the study of adsorption in HSE06 (starting from r2SCAN's structures) predicts that the (102) surface of NiCuZn2 in P4/mmm has an O adsorption energy (HSE06) of 0.63 eV, a N adsorption energy (HSE06) of 1.03 eV and a ΔΔE_ads(N − O) from HSE06 hybrid DFT of 0.397 eV.

the study of adsorption in HSE06 (starting from r2SCAN's structures) predicts that a (11-22)-oriented surface of Zr5Si3N in P63/mcm, no. 193 has an O adsorption energy (HSE06) of -2.615 eV.

the study of adsorption in HSE06 (starting from r2SCAN's structures) predicts that a (102)-oriented surface of stannite CuZn2GaSe4 in I-42m, no. 121 has an O adsorption energy (HSE06) of 2.30 eV, a S adsorption energy (HSE06) of 0.83 eV and a ΔΔE_ads(O − S) from HSE06 hybrid DFT of 1.47 eV.

the study of adsorption in HSE06 (starting from r2SCAN's structures) gives a (10-14)-oriented surface of B6C in R-3m, no. 166 an O adsorption energy (HSE06) of -1.802 eV.